First-principles data

Compound, Space group, Case, Theory, Static dielectric constant
HfIn2ZnO6, R3, -, DFT (PBEsol), 17.5
CaSr3Cl4Br4, Cm, -, DFT (r2SCAN), 6.1
SrHOCl, P63mc, -, r2SCAN+D3(BJ), 6.2
BeZn2S3, Imm2, at 3 GPa, DFT-LDA, 8.2